DFT results

[linear response in r2SCAN] Pr2IrPt3 in R-3m: EPC constant λ calculated with r2SCAN = 0.68
[linear response in r2SCAN] PbZr2O2 in I4/mmm: EPC constant λ calculated with r2SCAN = 0.70
[linear response in r2SCAN] Sc3Ni20P6 in Fm-3m: EPC constant λ calculated with r2SCAN = 0.31
[linear response in r2SCAN] NiCo2S4 in Fd-3m: EPC constant λ calculated with r2SCAN = 0.34
[linear response in r2SCAN] MoBeB in P63/mmc: EPC constant λ calculated with r2SCAN = 0.31
[linear response in r2SCAN] Hf5NbC6 in C2/m: EPC constant λ calculated with r2SCAN = 0.34